Q: What does DFT-PBEsol give for anatase-type TiO₂ with Te occupying 4 of the Ti sites in 8 formula units (one quasi-random cell, stress-free, space group P1, the ideal anatase cell's axes a ≤ b) (remark: not checked against measurements; the anatase cell is partly reconstructed; functionals give different forms of the anatase cell; includes local shifts around the defects)?
A: The average a-axis polar displacement of titanium atoms is 0.321 angstrom, the polar displacement parallel to b averaged over titanium sites is 0.072 angstrom and the polar displacement parallel to c averaged over titanium sites is 0.239 angstrom.

Q: What does RPBE//rev-vdW-DF2 give for the surface reaction Al(CH₃CH(CH₂)CH₃)2F(ads) → Al(CH₃CH(CH₂)CH₃)F(ads) + CH₃CH(CH₂)CH₃(ads) on Al₃Ta(110) with Al termination?
A: The ETS − EIS, with the adsorbed reactant as initial state is 0.42 eV and the energy of the activated complex relative to the reactant in the gas phase is -0.08 eV.

Task: estimate the r2SCAN+rVV10 result for the reaction Si-N + H2O → Si-OH + H-N of one molecule with one Si-N bond in Si₄O₅N₂ in the amorphous state (at one 1.75 Å bond picked for a low transition state, with the attacked Si bonded to 2 O and 2 N, and the leaving N to 3 Si at angles of 115° and 129° to the bond) (remark: this method missed its lab check on reaction energies; a learned potential made the glass; the attacked bond doesn't fully break).
Answer: reaction free energy ΔG (T = 25 °C, p = 1 bar for each gas) 0.16 eV, reaction free energy ΔG (T = 400 °C, p = 1 bar for each gas) 0.80 eV and reaction free energy ΔG (T = 900 °C, p = 1 bar for each gas) 1.62 eV

Q: What does LAK on r2SCAN geometries give for a Ga atom (bonded to 4 O; 3.44 Å from the defect) at interstitial H (charge +1; as a hydroxyl; nearest metals Ga at 2.3 Å, In at 2.5 Å, In at 2.8 Å, In at 3.1 Å and Zn at 3.2 Å) in amorphous InGaZnO4 (cooled at 3 K/ps) (remark: such values missed their lab check; a learned potential made the glass; the sign means little, as η is near 1)?
A: The ⁷¹Ga quadrupole coupling constant (C_Q) is -22.1 MHz.

Task: estimate the optB88-vdW//rev-vdW-DF2 result for the reaction Mo(OH)* → Mo* + OH* on Mo(110) (remark: the same calculation in rev-vdW-DF2 missed its lab check).
Answer: ETS − EIS, with the adsorbed reactant as initial state 0.27 eV

Task: estimate the hybrid DFT (HSE06) result for Mo substitutional at the Hf site of freestanding single-layer 1T-HfSe₂ (remark: the spin is unsure; a carrier spreads over the cell; such sites, shapes and spins missed their lab check).
Answer: N_↑ − N_↓ (q = 0) 4 μB

Q: What does PBEsol on r2SCAN geometries give for the I1 stacking fault on (0001) in hexagonal ZnO in P6₃mc (with 2×10²⁰ free holes per cm³) (remark: not checked against measurements)?
A: The fault energy per unit area is 26.7 mJ/m².

Task: estimate the ωB97M-V/SMD//B3LYP-D4 result for the aqueous cleavage of the In-N bond of In(OH)2(H2O)-NH2 (a cluster model of InN) by water (3 further explicit waters, in pure water, hydrolysis) (remark: this method missed its lab check; the metal has fewer neighbors than in many solids, so may react far more easily than its film; the metal may hold too few waters; ωB97M-V's barriers on metals are below measured ones).
Answer: ΔG‡(25 °C, largest rise from reactants or any earlier minimum) 41.7 kJ mol⁻¹ and per-bond log10 TST rate (rate in s⁻¹) in water alone at T = 25 °C 5.5

Q: What does DFT (r2SCAN) give for a regular Si-Si bond near the interface of Si4O5N2 on Si(001) (1.0 Å into the Si from interface 1, total charge +1, reaction: among the atoms of Si-H-Si, a step that breaks Si-H and Si-H and forms Si-Si and O-H) (remark: one path at one site in one model; a more direct path may be much lower; not checked against measurements)?
A: The barrier for the forward reaction is 1.96 eV.

Q: What does r2SCAN on r2SCAN+rVV10 geometries give for a C atom (bonded to 3 H and N; one of 2 alike) of intact adsorbed AlH3(NEtMe2) on α-cristobalite SiO₂ (101) with silanol number αOH = 4.9 nm⁻² (single silanols) (coverage 0.61 per nm²)?
A: The ground-state q_Bader(C) is 0.28 e, the C Bader charge (core-hole state, incl. hole charge) is -0.78 e and the Bader electrons gained by the adsorbate upon core-hole creation (overestimates the charge transfer) is 0.06.

Q: What does hybrid DFT (HSE06) give for a substitutional N dopant adjacent to an interstitial O atom (N_Si–Oᵢ) in Si (in its lowest form at each charge)?
A: The defect level E(0/-1) − Ev, hydrostatic strain with ΔV/V₀ = -1.5% is 0.923 eV, the defect level E(0/-1) − Ev, hydrostatic strain with ΔV/V₀ = +1.5% is 0.980 eV, the (0/-1) charge transition level above the VBM at -1% strain under uniaxial stress along [110], most favorable defect orientation is 0.852 eV and the (0/-1) charge transition level above the VBM at +1% strain under uniaxial stress along [110], most favorable defect orientation is 0.912 eV.

Q: What does LAK + Landauer transport give for the (013) twinning boundary in the MnP-type phase of NiSi (remark: the same calculation in r2SCAN missed its lab check on pure metals' clean boundaries)?
A: The areal resistance is 1.27 fΩ m², the ⟨R⟩, average electron reflection probability is 40.0 % and the area-normalised Landauer conductance, G/A is 0.3148 ×10¹⁵ S/m².